Crystal; Space group; Case; Theory; Remark; Formation energy [eV]
HfNbMnCo; F-43m; Mn_Co[0] defect, 32-atom supercell, elemental reference states; TM; doubtful: it includes the strain energy of another functional's geometry; 0.02
TiNb2WC2; Pm; Va_W[0] defect (site 2 of 2), 24-atom supercell, elemental reference states; DFT (PBEsol); -; 4.68